TiO2(001) (anatase, hydroxylated, terminal OH at 4.7 nm⁻²), Xe atom (no bond to the surface) of reacted XeF2 (split into Xe (with no bond to the surface) and 2 × F (on Ti)), surface coverage 0.78 nm⁻² / HSE06 ΔSCF on r2SCAN+rVV10 geometries (remark: its lab check passed, but had no case like this; the real surface's full reconstruction is left out; other products may be lower) / core-level Xe 3d5/2 binding energy (from the vacuum level of the adsorbate-free surface, calibrated to one measured line): 675.11 eV